HSE06 run on Pd₄LaSb [#65] finished: theoretical fundamental gap including spin–orbit effects = 0.00 eV